1. wurtzite AlN with Hf on 6.25% of the cation sites and compensating vacancies on 2.08% of the cation sites, (0001) film at +3% biaxial strain, one quasi-random Al44Hf3N48 cell, single domain: LDA (remark: not checked against measurements) elastic constant C11 317 GPa, elastic constant C12 108 GPa, elastic constant C13 113 GPa, elastic constant C33 208 GPa, elastic constant C44 119 GPa
2. amorphous SiOₓ with x = 1.5 (modelled as Si44O66), reaction Si-Si + HF → Si-F + H-Si of one molecule with one Si-Si bond, at one 2.34 Å bond picked as typical, with the attacked Si bonded to 2 O and 2 Si, and the leaving Si to 4 Si at angles of 96°, 97° and 104° to the bond: rev-vdW-DF2 on r²SCAN+rVV10 geometries (remark: not checked against measurements; the glass is a bond-switching model) energy of the molecule beside the bond before it reacts (relative to the free gas and the empty glass) 0.00 eV
3. 4H-SiC, Pt incorporated on the C sublattice (PtC), substitutional site 2a, coordination number 4 with Si ligands, mean bond length at the site 1.89 Å: DD-RSH-CAM distance from the Pt atom to its nearest neighbour, Si (charge +2) 2.24 Å, displacement of the Pt atom from the lattice site (charge +2) 0.28 Å, distance from the Pt atom to its nearest neighbour, Si (charge +1) 2.23 Å, displacement of the Pt atom from the lattice site (charge +1) 0.28 Å, distance from the Pt atom to its nearest neighbour, Si (charge 0) 2.25 Å, displacement of the Pt atom from the lattice site (charge 0) 0.47 Å
4. YAG (Y$_3$Al$_5$O$_{12}$), Ga incorporated on the Y sublattice (GaY): r2SCAN Bader charge of the Ga atom (defect charge 0) 1.96 e, Bader charge of the Ga atom (defect charge -2) 0.76 e
5. baddeleyite-type HfO$_2$, In incorporated on the Hf sublattice (InHf), overall spin moment 1 μB when the defect charge is 0, 0 μB when it is -1: r2SCAN (remark: the same atoms are lower as another defect; depends on the cell's size) mass-weighted displacement ΔQ between the charge states (0/-1) 0.61 amu^½ Å, largest displacement of an atom between the charge states (0/-1) 0.02 Å
6. acid dissociation [RuO(O$_2$)(OH)$_2$(H$_2$O)] ⇌ [RuO(O$_2$)(OH)$_3$]⁻ + H⁺ in water, ligand, in any protonation state: peroxide: r²SCAN-D4/SMD//B3LYP-D4 with no outer waters and a literature proton hydration energy (remark: the same calculation in ωB97M-V/SMD missed its lab check; the method's mean absolute error on like measurements is 4.0 log units; a ligand is largely a radical, so the oxidation state is only formal) pKa at 25 °C 2.0
7. a-InGaZnO (In:Ga:Zn = 1:3:2), O atom (bonded to 2 In and 2 Ga; 3.96 Å from the defect) at an O vacancy (charge 0; the missing O was bonded to 2 Ga and 1 Zn; nearest metals Ga at 1.5 Å, Ga at 1.8 Å, Zn at 2.7 Å, Ga at 3.4 Å and Zn at 3.5 Å): r2SCAN (remark: not checked against measurements; a learned potential made the glass; with the core hole its sign may differ) initial-state O 1s binding-energy shift (relative to its element's mean in the defect-free film) 0.81 eV, initial-state O 1s binding-energy shift (relative to the same atom without the defect) -0.04 eV
8. pristine (110) facet of Mo, ordered monolayer of the alkyne C20H38 (R-C≡CH → RCC* + ½ H2, R = octadecyl): r²SCAN+rVV10 on rev-vdW-DF2 geometries (remark: this kind of calculation missed its lab check) packing density with the lowest energy per molecule (out of 3.58, 4.09 and 4.77) 3.58 molecules/nm²
9. the gas-phase abstraction Rh(EtCp)(chd) + H → Rh(cyclo[C(CH2CH2)CHCHCHCH])(chd) + H2, chd: 1,3-cyclohexadiene: PW6B95-D3(BJ)//ωB97X-D3(BJ) (remark: the same calculation in ωB97M-V missed its lab check on activation energies) activation enthalpy at 298 K (from separated reactants, doublet path) 30.2 kJ/mol
10. antipolar Pbca Hf$_{0.5}$Zr$_{0.5}$O$_2$ co-doped with 3.12% Y and 3.12% Sc on the cation sublattice and charge-compensated by 1.56% vacancies on the O sublattice, relaxed lattice parameters and positions (zero stress), one Hf$_{15}$Zr$_{15}$YScO$_{63}$ SQS, no configurational averaging: r²SCAN+rVV10 mean Bader charge of Y 2.25 e, mean Bader charge of Hf 2.73 e, mean Bader charge of Zr 2.69 e, mean Bader charge of Sc 2.09 e, mean Bader charge of O -1.36 e
11. gas-phase dissociative electron attachment e⁻ + GeMe3(NH2) → GeMe2(NH2)⁻ + CH3: ωB97M-V//ωB97X-D3(BJ) (remark: not checked against measurements) thermochemical threshold energy at 0 K 2.09 eV
12. aqueous-phase scission of the silicon–nitrogen bond in Si(NH$_2$)$_3$-NHBH$_2$ (a molecular model for SiBN) by the HF$_2$⁻ ion, explicit solvation by 3 further H2O, 1 mol dm⁻³ etchant, by an associative mechanism: LC-ωPBE-D3(BJ)/SMD//B3LYP-D4 (remark: this method missed its lab check) Gibbs energy of the reactant complex relative to the separated reactants (25 °C) 19.0 kJ/mol, Gibbs energy of the first transition state relative to the separated reactants (Si-F forms, 25 °C) 29.0 kJ/mol, Gibbs energy of the first intermediate relative to the separated reactants (adduct, 25 °C) -17.8 kJ/mol, Gibbs energy of the second transition state relative to the separated reactants (H transfer, 25 °C) 76.9 kJ/mol, Gibbs energy of the second intermediate relative to the separated reactants (adduct, 25 °C) 51.4 kJ/mol, Gibbs energy of the third transition state relative to the separated reactants (Si-N breaks and H transfer, 25 °C) 59.1 kJ/mol
13. the aqueous cleavage of the Ge-H bond of Ge(SiH3)(OH)2-H (a cluster model of SiGe) by HF2⁻, 3 further explicit waters, etchant at 1 mol/L, associative path: ωB97M-V/C-PCM//B3LYP-D4 (remark: this method missed its lab check) Gibbs energy of the reactant complex relative to the separated reactants (25 °C) 16.5 kJ/mol, Gibbs energy of the first transition state relative to the separated reactants (Ge-F forms and H transfer, 25 °C) 49.9 kJ/mol, Gibbs energy of the intermediate relative to the separated reactants (adduct, 25 °C) 31.8 kJ/mol, Gibbs energy of the second transition state relative to the separated reactants (Ge-H breaks and H transfer, 25 °C) 104.9 kJ/mol, Gibbs energy of the product complex relative to the separated reactants (25 °C) -25.5 kJ/mol
14. bond scission of adsorbed CH$_2$CO that gives CH$_2$C* and O* on tungsten (110): r²SCAN+rVV10//rev-vdW-DF2 (remark: the same calculation in rev-vdW-DF2 missed its lab check) activation barrier from the adsorbed reactant 0.38 eV, energy of the transition state relative to the gas-phase reactant -2.93 eV
15. bixbyite In$_2$O$_3$, migration of the Cl$_\text{O}$–v$_\text{O}$ pair, path: the lowest for long-range travel, charge +3: PBEsol (remark: a rival form or path lies close; not checked against measurements) migration volume (positive if pressure raises the barrier) 5.7 Å³, slope of the migration barrier with tensile biaxial strain in the (001) plane (minimum over orientations) -100 meV/%, slope of the migration barrier with tensile biaxial strain in the (001) plane (maximum over orientations) -27 meV/%, slope of the migration barrier with tensile strain under uniaxial stress along [110] (minimum over orientations) -107 meV/%, slope of the migration barrier with tensile strain under uniaxial stress along [110] (maximum over orientations) 78 meV/%
16. amorphous InGaZnO4 of low density (4.75 g/cm³), O atom (of a hydroxyl; neighbours Zn at 2.08 Å (which has 4 O), Zn at 2.13 Å (4 O), In at 2.17 Å (5 O); H at 0.971 Å; 0.97 Å from the defect) at interstitial H (charge -1; as a hydroxyl; nearest metals Zn at 2.5 Å, In at 2.6 Å, Zn at 2.6 Å, In at 3.0 Å and Zn at 3.0 Å): r2SCAN (remark: not checked against measurements; a learned potential made the glass; it may ionize in a larger cell; metals trap two of the electrons, and in HSE06 such forms are almost never as stable as charge +1; without the cell's charged background, about 0.2 eV higher per unit of positive charge; with the core hole its sign may differ) initial-state O 1s binding-energy shift (relative to its element's mean in the defect-free film) 1.14 eV, initial-state O 1s binding-energy shift (relative to the same atom without the defect) 1.43 eV